DFT-r2SCAN predicts that ordered Ge0.5Si0.5O2 (space group Imm2) (under 7.5 GPa pressure) has a calculated smallest direct gap of 4.955 eV.